Simulation summary

WC run on tetragonal FeCoB2 [I-4m2, no. 119], (001) biaxial strain, ε = -2.25% finished: density of states within about 0.2 eV of the Fermi level = 0.547 states/eV per atom, spin polarisation near the Fermi level = -41.74 %, largest spin moment on one atom = 1.488 μB
PBE run on cubic platinum monogermanide (PtGe) [Pm-3m, no. 221] finished: bulk modulus = 141 GPa